formula	space group	case	theory	mean atomic volume [Å³ per atom]
monoclinic cadmium mercury selenide Cd₂HgSe₃	No. 9	(001) in-plane biaxial strain of +1.5%	HSE	29.7
trigonal indium zirconium fluoride In₂ZrF₆	No. 164	(0001) in-plane biaxial strain of -1.2%	r2SCAN+rVV10	17.3